Fe2MnGa(001) in I4/mmm, #139 (outermost layer 2 Fe, subsurface MnGa) was studied in r2SCAN meta-GGA, where its work function equals 4.69 eV. A neutral vacant vanadium site in delta-VN (V-rich) was studied in r2SCAN meta-GGA, where its unrelaxed formation energy equals 3.06 eV and its change of net moment equals 0.3 μB. Within HSE06 hybrid DFT, a defect pair of silicon at the gallium position and indium at the gallium position in zinc-blende GaAs is found to have a binding energy (positive if they attract) (Fermi level at the valence band's top) of 0.02 eV, a binding energy (positive if they attract) (Fermi level at mid-gap) of 0.02 eV, a binding energy (positive if they attract) (Fermi level at the conduction band's bottom) of 0.02 eV and a binding energy (positive if they attract) (between neutral defects) of 0.02 eV. Within DD-RSH-CAM, an arsenic-on-silicon antisite defect in chalcopyrite CdSiAs2 is found to have a transition level above valence band (+1/0) of 1.16 eV, a transition level below conduction band (+1/0) of 0.35 eV, a transition level above valence band (0/-1) of 1.30 eV and a transition level below conduction band (0/-1) of 0.21 eV. A defect pair of a sodium interstitial defect and carbon at the silicon position in alpha-quartz SiO2 in P3221, #154 was studied in HSE06 hybrid DFT (remark: the host may rearrange around C_Si–Na_i(-2); some electrons of C_Si–Na_i(-2) may be the host's own; C_Si–Na_i can rearrange into a lower defect), where its net spin moment (charge -2) equals 1 μB. A vacant aluminum site in ScAlTeO6 in P-31c, #163 (in the growth that favours it most) was studied in r2SCAN with HSE06 band edges (remark: further charges may be stable), where its formation energy with Fermi level in mid gap equals 3.47 eV. LaAl2Ge2(10-10) in P-3m1, #164 (outermost layer La, subsurface AlGe) was studied in r2SCAN meta-GGA, where its work function equals 2.33 eV. Cl on O's site in Tm4O4(BO3)Cl in P21/c (site 4e at 0.18 0.12 0.28) was studied in r2SCAN with HSE06 band edges, where its unpaired electrons (charge +1) equals 0.00, its unpaired electrons (charge 0) equals 1 and its unpaired electrons (charge -1) equals 0.00. Sc2In(0001) in P63/mmc, #194 (outermost layer Sc, subsurface ScIn) was studied in r2SCAN meta-GGA, where its work function equals 2.69 eV. Within PBE0, a defect pair of a hydrogen interstitial defect and a vacant nitrogen site in beta-Si3N4 in P63/m, #176 is found to have a binding energy (positive if they attract) (v_N(+1) + H_i(+1) → v_N–H_i(+2)) of 0.19 eV, a binding energy (positive if they attract) (v_N(-1) + H_i(-1) → v_N–H_i(-2)) of 1.13 eV and a binding energy (positive if they attract) (v_N(-2) + H_i(-1) → v_N–H_i(-3)) of 0.51 eV. BaFe2P2(001) in I4/mmm, #139 (outermost layer a half layer of Ba, subsurface P) was studied in r2SCAN meta-GGA, where its moment within spheres of topmost atoms (Fe) equals 2.59 μB. Interstitial H in antifluorite Na2S in Fm-3m (in the growth that favours it most) was studied in r2SCAN with HSE06 band edges, where its formation energy with Fermi level at valence band top (charge +1) equals -0.29 eV, its formation energy with Fermi level at valence band top (charge 0) equals 1.74 eV and its formation energy with Fermi level at valence band top (charge -1) equals 4.43 eV. La4MgIr(111) in F-43m, #216 (outermost layer 3 La, subsurface Mg, 3 La and 3 Ir and, on the other side, outermost layer 3 La, subsurface Mg3Ir) was studied in r2SCAN meta-GGA, where its mean surface energy equals 0.82 J/m² and its mean tensile surface stress averaged over directions equals 0.7 N/m. Sr2CoZnN(110) in P4/mmm, #123 (outermost layer a half layer of Sr, subsurface CoZnN) was studied in r2SCAN meta-GGA, where its moment within spheres of topmost atoms (Co) equals 1.34 μB. A neutral vacant nickel site in Dy3Ni6Al2 in Im-3m, #229 (Ni-rich) was studied in r2SCAN meta-GGA, where its defect formation energy equals 1.81 eV. A neutral vacant indium site in In3GaSb4 in P-43m, #215 (In-rich) was studied in r2SCAN+rVV10, where its defect formation energy equals 2.29 eV.